Simulation summary

## MnP-type nickel monosilicide in Pnma, orthorhombic, defect pair of Ge replacing Ni and a Ni vacancy, in the lowest form on its migration path
DFT (PBEsol) results
remark: a rival form or path lies close; not checked against measurements
lowest principal value of the elastic dipole (positive if it expands the crystal): 1.2 eV
middle principal value of the elastic dipole (positive if it expands the crystal): 2.5 eV
highest principal value of the elastic dipole (positive if it expands the crystal): 6.9 eV